First-principles data

monoclinic C6Te2F12 (P2_1/c, No. 14) / diffusion Monte Carlo on cohesion (with LDA's fixed nodes) / diffusion Monte Carlo cohesive energy: 4.29 eV/atom
triclinic B3NO6 (P1, No. 1) / HSE06 / calculated Eg: 3.1 eV
tetragonal LaGa3N4 (I-42m, No. 121), no spin / r2SCAN / mass density: 6.24 g cm⁻³ / E_coh: 4.62 eV/atom
orthorhombic Tl2TeO6 (Pbcn, No. 60) / HSE06 / calculated minimum direct band gap: 0.91 eV